First-principles data

Boltzmann equation in r2SCAN predicts that orthorhombic MgGeN2 has a fractional contribution of intermode tunnelling to κ_ph at room temperature from the phonon Boltzmann equation in r2SCAN of 0.00 %, a κ_L anisotropy (max/min) at room temperature from the r²SCAN phonon BTE of 1.08, a lowest directional κ_L at room temperature (r2SCAN) of 62.63 W/mK, an average relative linewidth ⟨Γ/ω⟩ at room temperature from the r2SCAN phonon Boltzmann equation of 0.40 % and an average lattice thermal conductivity at room temperature from the Boltzmann transport equation with r2SCAN of 65.48 W/mK.